* HfTiS2Se2 (P2/m), nanosheet, 2-layer stack: r²SCAN+D3(BJ) electron affinity 5.63 eV
* CuZrF6 (copper(II) hexafluorozirconate) (C2/m), (001) surface, 4.1 Å thick film: DFT-r2SCAN electron affinity 7.40 eV
* (110)-oriented CaCuAs surface (I41md), 4.3 Å thick film: HSEsol+SOC (remark: doubtful: this k-mesh is coarse for a metal) electron affinity 3.71 eV
* K2Mg2Si2O7 (P-31m), (10-10) surface, 13.2 Å film: DFT (LDA) electron affinity 0.32 eV
* ZrTi2SnSe8, neutral Se monovacancy (V_Se) (next to 1 Sn and 2 Ti) in a sheet, simulation box of 24 atoms: DFT-PBEsol (remark: doubtful) electron affinity 5.22 eV
* (0001)-oriented Fr2RbSb surface (P63/mmc), 18.0 Å thick film: DFT-r2SCAN electron affinity 1.55 eV
* Sr5Se4Te (I4/m), (001) surface, 9.4 Å film: r²SCAN+D3(BJ) electron affinity 2.05 eV
* (010)-oriented Ra2PdO3 surface (Immm), 8.2 Å thick film: DFT-PBEsol electron affinity 2.72 eV
* (001)-oriented CoAsTe surface (P213), 14.8 Å thick film: r²SCAN+rVV10 electron affinity 4.66 eV
* (001)-oriented In2SnO5 surface (Cmcm), 10.5 Å thick film: DFT-HSE06 electron affinity 4.57 eV
* (010)-oriented Cd4ZnS4Se surface (Imm2), 6.1 Å thick film: HSE03+SOC electron affinity 3.81 eV
* B4PAs2Sb (R3m), (11-20) surface, 6.8 Å film: MVS electron affinity 4.70 eV
* (010)-oriented Bi4S5Se surface (C2/m), 6.1 Å thick film: MS1 electron affinity 4.55 eV
* Si2Se, S substituting for Se (S_Se) in a sheet, substituted fraction x = 1/16: DFT (LDA) electron affinity 4.87 eV
* MgCdZn3Te5 (R3m), (11-20) surface, 8.8 Å film: DFT-HSE06 electron affinity 3.20 eV
* AcPtI, nanosheet: r²SCAN+rVV10 electron affinity 3.94 eV
* AgCl (silver monochloride) (R3m), (11-20) surface, 4.2 Å thick film: HSE12 electron affinity 3.24 eV; vs lab value: AgCl (Fm-3m): electron affinity 3 eV
* (100)-oriented Sr2CdAs2 surface (Cmc21), 8.8 Å thick film: DFT-r2SCAN electron affinity 3.08 eV
* LiC2HO2 (P-1), (010) surface, 9.4 Å film: vdW-DF-C09 electron affinity 3.72 eV
* (010)-oriented Tl3Cd2I7 surface (Pbam), 7.4 Å thick film: DFT (LDA) electron affinity 3.75 eV
* InSbS3 (C2/m), nanosheet, layer number N = 1: HSE06+D3 electron affinity 4.31 eV
* ScNbO4 (scandium orthoniobate) (C2/c), (010) surface, 10.5 Å thick film: r²SCAN+D3(BJ)-ATM (remark: doubtful: the cells may differ in a second way, such as a distortion that only some of them made, so their differences needn't come from the stated change) electron affinity 3.13 eV
* (010)-oriented Ag2CrGaF8 surface (Cmmm), 7.6 Å thick film: r²SCAN+rVV10 electron affinity 4.53 eV
* CsRbCaCl4, (100) thin film, thickness ≈ 8 Å, Ba substituted for the outermost Ca: DFT-HSE06 electron affinity 1.38 eV